First-principles data

Within DFT-PBE, NiAs-type AlP (P6₃/mmc, no. 194) (biaxial ε∥ = +0.5%, (0001) plane) is found to have a cell volume per atom of 16.5 Å^3/atom.
Within GW (G0W0@LDA), ScAlN2 (P3m1) (on the lattice of GaAlN2) is found to have a calculated lowest direct band-gap energy E_dir of 4.374 eV.
Within PET-OMat-S (machine-learned potential), MnFeTiO5 (Cm) (remark: without LO-TO splitting) is found to have a maximum zone-center phonon frequency (no LO-TO splitting) of 790 cm⁻¹.
La₂Au₂GePb (P3m1, no. 156) was studied in rSCAN (remark: doubtful), where its electronic DOS in a window of about ±0.2 eV centered on the Fermi energy equals 0.109 states/eV per atom.